Computed values

## BaLaPt2As2 in P-3m1
r²SCAN results
partial DOS of Ba 5d states at E_F per eV and Ba atom: 0.094
partial DOS of La 5d states at E_F per eV and La atom: 0.17
partial DOS of La 4f states at E_F per eV and La atom: 0.044
partial DOS of Pt 5d states at E_F per eV and Pt atom: 0.19
partial DOS of As 4s states at E_F per eV and As atom: 0.018
partial DOS of As 4p states at E_F per eV and As atom: 0.23

## hexagonal CaPdZn in #189
r²SCAN results
partial DOS of Ca 3d states at E_F per eV and Ca atom: 0.28
partial DOS of Pd 4d states at E_F per eV and Pd atom: 0.093
partial DOS of Zn 3d states at E_F per eV and Zn atom: 0.005

## BaMgRhGa2 in P4/mmm
r²SCAN results
partial DOS of Ba 5d states at E_F per eV and Ba atom: 1.13
partial DOS of Rh 4d states at E_F per eV and Rh atom: 0.52
partial DOS of Ga 4s states at E_F per eV and Ga atom: 0.019
partial DOS of Ga 4p states at E_F per eV and Ga atom: 0.36

## monoclinic Zr4Te5Se in #12
r²SCAN+rVV10 results
partial DOS of Zr 4d states at E_F per eV and Zr atom: 0.55
partial DOS of Te 5s states at E_F per eV and Te atom: 0.004
partial DOS of Te 5p states at E_F per eV and Te atom: 0.15
partial DOS of Se 4p states at E_F per eV and Se atom: 0.017